At the PET-MAD-S 1.6 (machine-learned potential) level, AgPdSr2 (space group Fm-3m, no. 225) shows a lowest zone-center optical phonon frequency (negative if imaginary) of 55.55 cm-1.